Calculated properties

crystal	space group	case	theory	remark	result
Hf$_8$C$_5$N$_3$	R$\bar{3}$m	neutral Hf monovacancy (next to 4 C and 2 N), 32-atom cell	DFT (PBEsol)	-	D(E) averaged from about 0.4 eV below to about 0.4 eV above E$_F$ 0.176 states/eV per atom
HfN	P63/mmc	-	HSE06 hybrid DFT	-	D(E) averaged from about 0.4 eV below to about 0.4 eV above E$_F$ 0.103 states/eV per atom
CuAuSrGe$_2$	I$\bar{4}$m2	Al on the Ge site, 1 in 10	r2SCAN meta-GGA	-	D(E) averaged from about 0.4 eV below to about 0.4 eV above E$_F$ 0.325 states/eV per atom
CuGePSe	R3m	As on the Se site, 1 in 13	DFT (PBEsol)	-	D(E) averaged from about 0.4 eV below to about 0.4 eV above E$_F$ 0.227 states/eV per atom
Mg2Y3Ag	P4/mmm	neutral Ag vacancy, 24-atom cell	HSE12s	-	D(E) averaged from about 0.4 eV below to about 0.4 eV above E$_F$ 0.812 states/eV per atom
VCr2Mn	I4/mmm	Cd substituting for Mn, 1 in 8	r²SCAN+rVV10	-	D(E) averaged from about 0.4 eV below to about 0.4 eV above E$_F$ 0.695 states/eV per atom
ZnNiSrGe$_2$	F222	-	DFT (PBEsol)	-	D(E) averaged from about 0.4 eV below to about 0.4 eV above E$_F$ 0.451 states/eV per atom; modulus of rigidity (Hill average) 41.27 GPa; Young's modulus (Voigt–Reuss–Hill average) 105.8 GPa; ν$_H$ 0.282; longitudinal sound velocity v$_l$ (polycrystalline) 4.555 km/s; speed of sound (shear waves, polycrystal) 2.510 km/s
BiInZr$_6$	Pm$\bar{3}$	-	DFT (PBEsol)	-	D(E) averaged from about 0.4 eV below to about 0.4 eV above E$_F$ 1.244 states/eV per atom
Sr2CaAl9	R-3m	neutral Al vacancy (site 3 of 3), 48-atom cell	BLYP	-	D(E) averaged from about 0.4 eV below to about 0.4 eV above E$_F$ 0.417 states/eV per atom
Sn$_2$LaBa$_3$O$_9$	P$\bar{3}$m1	Al on the Sn site, 1 in 4	r²SCAN+SOC	-	D(E) averaged from about 0.4 eV below to about 0.4 eV above E$_F$ 0.695 states/eV per atom
Cs2 I6 Ta1	#225	Te-on-I substitution, 1 out of 24	OFR2	-	D(E) averaged from about 0.4 eV below to about 0.4 eV above E$_F$ 0.683 states/eV per atom
Fe$_2$UB$_6$	Immm	-	HSE06 hybrid DFT	-	D(E) averaged from about 0.4 eV below to about 0.4 eV above E$_F$ 0.284 states/eV per atom; spin polarization P close to the Fermi level 40.89 %; maximum local spin moment 1.647 μB
monteponite (cadmium oxide)	-	-	HSE06 hybrid DFT	-	D(E) averaged from about 0.4 eV below to about 0.4 eV above E$_F$ 0.011 states/eV per atom
Ni$_2$MnSc$_2$	C2/m	neutral Mn on the Sc site, 30-atom cell	HSE06 hybrid DFT	-	D(E) averaged from about 0.4 eV below to about 0.4 eV above E$_F$ 0.468 states/eV per atom; spin polarization P close to the Fermi level 0.07 %; cell spin magnetic moment 4.252 μB; maximum local spin moment 4.432 μB
Ga$_3$In$_3$P$_4$Sb$_2$	P1	-	DFT-LDA	-	D(E) averaged from about 0.4 eV below to about 0.4 eV above E$_F$ 0.081 states/eV per atom
Cu$_3$Mg$_2$Ge	R$\bar{3}$m	neutral Ge monovacancy, 24-atom cell	r2SCAN meta-GGA	-	D(E) averaged from about 0.4 eV below to about 0.4 eV above E$_F$ 0.313 states/eV per atom
Cu$_2$SrO$_3$	Cmmm	Se on the O site (6-fold site), 1 in 18	HSE06 hybrid DFT	-	D(E) averaged from about 0.4 eV below to about 0.4 eV above E$_F$ 0.220 states/eV per atom
Bi$_2$ZnLa$_6$	P$\bar{6}$2m	Al on the Zn site, 25% Al	HSE06 hybrid DFT	-	D(E) averaged from about 0.4 eV below to about 0.4 eV above E$_F$ 0.915 states/eV per atom
Y4CuSn8	Pmm2	Lu substituting for Y (site 2 of 4), 1 in 8	HSE12s	doubtful	D(E) averaged from about 0.4 eV below to about 0.4 eV above E$_F$ 0.302 states/eV per atom
rutile ruthenium(IV) oxide	-	Br on the O site, 1 in 16	HSE06 hybrid DFT	-	D(E) averaged from about 0.4 eV below to about 0.4 eV above E$_F$ 0.240 states/eV per atom
BaSrRhO3	C2/m	N substituting for O (site 2 of 3), 1 in 18	DFT (PBEsol)	-	D(E) averaged from about 0.4 eV below to about 0.4 eV above E$_F$ 0.495 states/eV per atom
GaZn$_3$Sr$_3$	P$\bar{1}$	Hg on the Zn site (next to 2 Zn), 1 in 12	HSE06 hybrid DFT	-	D(E) averaged from about 0.4 eV below to about 0.4 eV above E$_F$ 0.544 states/eV per atom
Ga$_2$Pd$_2$LaBa	P$\bar{3}$m1	-	AM05	-	D(E) averaged from about 0.4 eV below to about 0.4 eV above E$_F$ 0.830 states/eV per atom
anticotunnite magnesium silicide	-	Ca on the Mg site (13-fold site), 1 in 32	AM05	-	D(E) averaged from about 0.4 eV below to about 0.4 eV above E$_F$ 0.230 states/eV per atom
GaAgPdPt	P4mm	-	HISS	-	D(E) averaged from about 0.4 eV below to about 0.4 eV above E$_F$ 0.208 states/eV per atom; modulus of rigidity (Hill average) 54.93 GPa; Young's modulus (Voigt–Reuss–Hill average) 147.1 GPa; C$_{11}$ 236.9 GPa; C$_{12}$ 104.4 GPa; C$_{13}$ 125.0 GPa
ordered Hf$_{0.5}$Zr$_{0.5}$N	P$\bar{6}$m2	-	HSE06 hybrid DFT	-	D(E) averaged from about 0.4 eV below to about 0.4 eV above E$_F$ 0.204 states/eV per atom
Sn$_4$Ag$_2$Ni$_3$Pd$_3$	P2/m	neutral Ni monovacancy (11-fold site), 24-atom cell	DFT (PBEsol)	-	D(E) averaged from about 0.4 eV below to about 0.4 eV above E$_F$ 0.395 states/eV per atom
TaWS4	Pmmn	V substituting for Ta, 1 in 4	r²SCAN+D3(BJ)	-	D(E) averaged from about 0.4 eV below to about 0.4 eV above E$_F$ 0.411 states/eV per atom
Nb5MoSn2	P-4m2	V substituting for Nb (site 1 of 2), 10% V	HSE06 hybrid DFT	-	D(E) averaged from about 0.4 eV below to about 0.4 eV above E$_F$ 0.766 states/eV per atom
BePbSb2	I-42d	-	r2SCAN meta-GGA	-	D(E) averaged from about 0.4 eV below to about 0.4 eV above E$_F$ 0.139 states/eV per atom
YbH2O2Cl	P21/m	Hf substituting for Yb, 8.33% Hf	r²SCAN-L	-	D(E) averaged from about 0.4 eV below to about 0.4 eV above E$_F$ 0.085 states/eV per atom
CuPd$_5$Se$_8$	I$\bar{4}$m2	neutral Pd monovacancy (4-fold site), 28-atom cell	BEEF-vdW	-	D(E) averaged from about 0.4 eV below to about 0.4 eV above E$_F$ 0.504 states/eV per atom